PET-MAD-S 1.6 (machine-learned potential) predicts that the (100) surface of Li3BrI2 (Imm2) (10.9 Å film) has a γ$_{surf}$ of 0.17 J m⁻².